We ran r2SCAN meta-GGA on MgPdRh$_2$O$_6$ in Cmmm, orthorhombic and found that its electric field gradient V$_{zz}$ at Mg is 2.41 ×10²¹ V/m², its (V$_{xx}$ − V$_{yy}$)/V$_{zz}$ at the Mg site is 0.20, its magnitude of the Mg quadrupole coupling constant is 11.6 MHz, its highest Mg NQR frequency is 3.46 MHz, its electric field gradient V$_{zz}$ at Rh is -7.56 ×10²¹ V/m² and its (V$_{xx}$ − V$_{yy}$)/V$_{zz}$ at the Rh site is 0.47.
We ran r2SCAN meta-GGA on Ag$_3$AlSn in P2$_1$/m, monoclinic and found that its electric field gradient V$_{zz}$ at Al is 1.97 ×10²¹ V/m², its (V$_{xx}$ − V$_{yy}$)/V$_{zz}$ at the Al site is 0.98, its magnitude of the Al quadrupole coupling constant is 6.99 MHz, its highest Al NQR frequency is 1.86 MHz, its electric field gradient V$_{zz}$ at Sn is -8.04 ×10²¹ V/m² and its (V$_{xx}$ − V$_{yy}$)/V$_{zz}$ at the Sn site is 0.73.